Calculated properties

* MgGaF5 [P212121]: r²SCAN lattice vibrational free energy at 50 K 59 meV atom⁻¹, lattice vibrational free energy at 100 K 57 meV atom⁻¹, lattice vibrational free energy at 200 K 48 meV atom⁻¹, lattice vibrational free energy at 298 K 31 meV atom⁻¹, lattice vibrational free energy at 600 K -61 meV atom⁻¹, lattice vibrational free energy at 1000 K -238 meV atom⁻¹
* Ba2InO3Cl [P4/nmm]: r²SCAN lattice vibrational free energy at 50 K 39 meV atom⁻¹, lattice vibrational free energy at 100 K 36 meV atom⁻¹, lattice vibrational free energy at 200 K 18 meV atom⁻¹, lattice vibrational free energy at 298 K -10 meV atom⁻¹, lattice vibrational free energy at 600 K -136 meV atom⁻¹, lattice vibrational free energy at 1000 K -361 meV atom⁻¹
* scheelite DyVO4: r²SCAN lattice vibrational free energy at 50 K 72 meV atom⁻¹, lattice vibrational free energy at 100 K 70 meV atom⁻¹, lattice vibrational free energy at 200 K 61 meV atom⁻¹, lattice vibrational free energy at 298 K 45 meV atom⁻¹, lattice vibrational free energy at 600 K -39 meV atom⁻¹, lattice vibrational free energy at 1000 K -205 meV atom⁻¹
* V3Rh [Pm-3n]: r²SCAN lattice vibrational free energy at 50 K 41 meV atom⁻¹, lattice vibrational free energy at 100 K 39 meV atom⁻¹, lattice vibrational free energy at 200 K 27 meV atom⁻¹, lattice vibrational free energy at 298 K 5 meV atom⁻¹, lattice vibrational free energy at 600 K -105 meV atom⁻¹, lattice vibrational free energy at 1000 K -309 meV atom⁻¹
* C6H8CoO4 [C2/c]: r²SCAN+rVV10 lattice vibrational free energy at 50 K 203 meV atom⁻¹, lattice vibrational free energy at 100 K 202 meV atom⁻¹, lattice vibrational free energy at 200 K 197 meV atom⁻¹, lattice vibrational free energy at 298 K 188 meV atom⁻¹, lattice vibrational free energy at 600 K 141 meV atom⁻¹, lattice vibrational free energy at 1000 K 41 meV atom⁻¹
* cinnabar-type HgSe [P3221]: r²SCAN+rVV10 lattice vibrational free energy at 50 K 17 meV atom⁻¹, lattice vibrational free energy at 100 K 7 meV atom⁻¹, lattice vibrational free energy at 200 K -27 meV atom⁻¹, lattice vibrational free energy at 298 K -72 meV atom⁻¹, lattice vibrational free energy at 600 K -256 meV atom⁻¹, lattice vibrational free energy at 1000 K -559 meV atom⁻¹
* SrAg2TiS4 (strontium silver titanium sulfide) [I222]: r²SCAN lattice vibrational free energy at 50 K 30 meV atom⁻¹, lattice vibrational free energy at 100 K 24 meV atom⁻¹, lattice vibrational free energy at 200 K 0.0 meV atom⁻¹, lattice vibrational free energy at 298 K -35 meV atom⁻¹, lattice vibrational free energy at 600 K -183 meV atom⁻¹, lattice vibrational free energy at 1000 K -439 meV atom⁻¹
* Mg2Te3 (magnesium telluride) [C2/c]: r²SCAN+rVV10 lattice vibrational free energy at 50 K 24 meV atom⁻¹, lattice vibrational free energy at 100 K 17 meV atom⁻¹, lattice vibrational free energy at 200 K -8 meV atom⁻¹, lattice vibrational free energy at 298 K -45 meV atom⁻¹, lattice vibrational free energy at 600 K -202 meV atom⁻¹, lattice vibrational free energy at 1000 K -470 meV atom⁻¹
* Na2CaV4O12 (sodium calcium vanadium oxide) [P4/nbm]: r²SCAN lattice vibrational free energy at 50 K 72 meV atom⁻¹, lattice vibrational free energy at 100 K 70 meV atom⁻¹, lattice vibrational free energy at 200 K 60 meV atom⁻¹, lattice vibrational free energy at 298 K 42 meV atom⁻¹, lattice vibrational free energy at 600 K -46 meV atom⁻¹, lattice vibrational free energy at 1000 K -218 meV atom⁻¹
* Ba2Pt [R-3m]: r²SCAN+rVV10 lattice vibrational free energy at 50 K 10 meV atom⁻¹, lattice vibrational free energy at 100 K -1 meV atom⁻¹, lattice vibrational free energy at 200 K -39 meV atom⁻¹, lattice vibrational free energy at 298 K -90 meV atom⁻¹, lattice vibrational free energy at 600 K -290 meV atom⁻¹, lattice vibrational free energy at 1000 K -616 meV atom⁻¹
* Nb2Te3 (niobium telluride) [C2/m]: r²SCAN+rVV10 lattice vibrational free energy at 50 K 25 meV atom⁻¹, lattice vibrational free energy at 100 K 21 meV atom⁻¹, lattice vibrational free energy at 200 K -2 meV atom⁻¹, lattice vibrational free energy at 298 K -36 meV atom⁻¹, lattice vibrational free energy at 600 K -183 meV atom⁻¹, lattice vibrational free energy at 1000 K -438 meV atom⁻¹
* WZ AlAs: r²SCAN lattice vibrational free energy at 50 K 44 meV atom⁻¹, lattice vibrational free energy at 100 K 42 meV atom⁻¹, lattice vibrational free energy at 200 K 28 meV atom⁻¹, lattice vibrational free energy at 298 K 5 meV atom⁻¹, lattice vibrational free energy at 600 K -107 meV atom⁻¹, lattice vibrational free energy at 1000 K -312 meV atom⁻¹
* BiF3 [Pnma]: r²SCAN lattice vibrational free energy at 50 K 37 meV atom⁻¹, lattice vibrational free energy at 100 K 34 meV atom⁻¹, lattice vibrational free energy at 200 K 17 meV atom⁻¹, lattice vibrational free energy at 298 K -10 meV atom⁻¹, lattice vibrational free energy at 600 K -134 meV atom⁻¹, lattice vibrational free energy at 1000 K -357 meV atom⁻¹
* monoclinic Ga2S3: r²SCAN lattice vibrational free energy at 50 K 42 meV atom⁻¹, lattice vibrational free energy at 100 K 39 meV atom⁻¹, lattice vibrational free energy at 200 K 24 meV atom⁻¹, lattice vibrational free energy at 298 K -1 meV atom⁻¹, lattice vibrational free energy at 600 K -118 meV atom⁻¹, lattice vibrational free energy at 1000 K -331 meV atom⁻¹
* Ca2Sb [I4/mmm]: r²SCAN+rVV10 lattice vibrational free energy at 50 K 24 meV atom⁻¹, lattice vibrational free energy at 100 K 19 meV atom⁻¹, lattice vibrational free energy at 200 K -4 meV atom⁻¹, lattice vibrational free energy at 298 K -39 meV atom⁻¹, lattice vibrational free energy at 600 K -188 meV atom⁻¹, lattice vibrational free energy at 1000 K -447 meV atom⁻¹
* Ba2GdCl7 (barium gadolinium chloride) [P21/c]: r²SCAN+rVV10 lattice vibrational free energy at 50 K 25 meV atom⁻¹, lattice vibrational free energy at 100 K 19 meV atom⁻¹, lattice vibrational free energy at 200 K -5 meV atom⁻¹, lattice vibrational free energy at 298 K -40 meV atom⁻¹, lattice vibrational free energy at 600 K -191 meV atom⁻¹, lattice vibrational free energy at 1000 K -451 meV atom⁻¹